{"formula": "triclinic Sr3Zn3Ga(010)", "sg": "P-1, #2", "case": "11.1 Å thick film", "xc": "HSE06 hybrid DFT", "vacuum work function [eV]": 2.36}
{"formula": "rhombohedral NbBSe", "sg": "R-3m, #166", "case": "2D sheet, 2L", "xc": "rev-vdW-DF2", "remark": "doubtful", "vacuum work function [eV]": 5.19}
{"formula": "orthorhombic Fr4RbBr5(010)", "sg": "Immm, #71", "case": "7.3 Å thick film", "xc": "sX-LDA", "EA [eV]": 1.74}
{"formula": "hexagonal TiCoAl", "sg": "P63/mmc, #194", "case": "gallium incorporated on the aluminum sublattice (site 1 of 2), 1/12 substitution", "xc": "r2SCAN meta-GGA", "substitutional energy [eV]": 0.13}
{"formula": "HfZrMoN3", "sg": "P63mc", "case": "neutral Zr-on-Mo antisite, 48-atom cell", "xc": "DFT (PBEsol)", "near-Fermi-level density of states (DOS, window half-width ≈ 0.4 eV) [states/eV per atom]": 0.405}
{"formula": "delafossite ScCuO2", "sg": "R-3m", "case": "Pt substituting for Sc, 1 in 7", "xc": "HSE06 hybrid DFT", "calculated E_gap (HOMO-LUMO) [eV]": 1.319, "net spin magnetization integrated over the cell [μ_B]": 1, "largest single-site spin moment (m_max) [μ_B]": 0.599}
{"formula": "monoclinic Cu4SiGeSe6", "sg": "Cm, #8", "xc": "HSE06 hybrid DFT", "calculated bandgap energy [eV]": 1.28}
{"formula": "monoclinic Ba3Sr5Bi8O20", "sg": "Pm, #6", "xc": "r2SCAN meta-GGA", "CBM effective mass [m0]": 0.58}
{"formula": "tetragonal MnFe2Al", "sg": "I4/mmm, #139", "xc": "DFT-LDA", "largest single-site spin moment (m_max) [μ_B]": 2.027}
{"formula": "In4AlN3P2", "sg": "R3m", "case": "(11-20) surface, 5.5 Å film", "xc": "r2SCAN meta-GGA", "VBM depth below vacuum [eV]": 5.02}
{"formula": "monoclinic Li2MgIrO4", "sg": "P2/m, #10", "case": "neutral magnesium-site vacancy, relative to the pure elements, supercell of 32 atoms", "xc": "rMS-RPBEl", "remark": "doubtful: it includes the strain energy of another functional's geometry", "ΔEf [eV]": 4.67}
{"formula": "monoclinic Ag5Sn(100)", "sg": "C2/m, #12", "case": "9.5 Å thick film", "xc": "HSE06 hybrid DFT", "calculated bandgap energy [eV]": 0.00}
{"formula": "orthorhombic diiron carbide (Fe2C)", "sg": "Pbcm, #57", "case": "(010) facet, 4.9 Å thick film", "xc": "r2SCAN meta-GGA", "vacuum work function [eV]": 4.76}
{"formula": "monoclinic beryllium diphosphide (BeP2)", "sg": "C2/c, #15", "case": "antimony incorporated on the phosphorus sublattice (site 2 of 5), 6.25% Sb-doped", "xc": "DD-r²SCANH", "calculated max. energy gap near EF [eV]": 1.514, "calculated E_gap (HOMO-LUMO) [eV]": 1.514}
{"formula": "hexagonal YAl3C3", "sg": "P63/mmc, #194", "case": "indium incorporated on the aluminum sublattice (3-fold site), 1/18 substitution", "xc": "HSE06 hybrid DFT", "remark": "doubtful: it includes the strain energy of another functional's geometry", "substitutional energy [eV]": 2.66}
{"formula": "Be2Zn3SSe4", "sg": "I-4m2", "xc": "DD-r²SCANH", "calculated max. energy gap near EF [eV]": 3.492, "calculated E_gap (HOMO-LUMO) [eV]": 3.492}
{"formula": "monoclinic SnGe3STe3", "sg": "Pm, #6", "case": "antimony incorporated on the tellurium sublattice (next to 6 Ge), 1/12 substitution", "xc": "HSE06 hybrid DFT", "calculated E_gap (HOMO-LUMO) [eV]": 0.000}
{"formula": "layered perovskite distrontium ruthenate", "xc": "vdW-DF3-opt1", "near-Fermi-level density of states (DOS, window half-width ≈ 0.4 eV) [states/eV per atom]": 0.470}
{"formula": "tetragonal MnFe3(110)", "sg": "P4/mmm, #123", "case": "7.8 Å thick film", "xc": "DFT (PBEsol)", "vacuum work function [eV]": 4.99}
{"formula": "La2CuZn4Al3", "sg": "P-4m2", "case": "neutral Al-on-La antisite, 30-atom cell, from the pure elements", "xc": "BLYP", "remark": "doubtful: it includes the strain energy of another functional's geometry", "ΔEf [eV]": 2.72}
{"formula": "In5P4As", "sg": "C2/m", "case": "neutral In vacancy (site 1 of 3), 30-atom cell, from the pure elements", "xc": "DFT-LDA", "remark": "doubtful: it includes the strain energy of another functional's geometry", "ΔEf [eV]": 2.38}
{"formula": "cubic InGa3P4", "sg": "Pm-3m, #221", "xc": "PET-MAD-S 1.6 (machine-learned potential)", "volume per atom [Å³ per atom]": 17.8}
{"formula": "orthorhombic NbMo2Pt(110)", "sg": "Ama2, #40", "case": "6.1 Å thick film", "xc": "DFT (PBEsol)", "γ_surf [J/m^2]": 2.90}
{"formula": "Ga2TeSe", "sg": "P3m1", "case": "neutral Se vacancy (site 3 of 3), 36-atom cell, from the pure elements", "xc": "DFT-LDA", "remark": "doubtful: it includes the strain energy of another functional's geometry", "ΔEf [eV]": 3.33}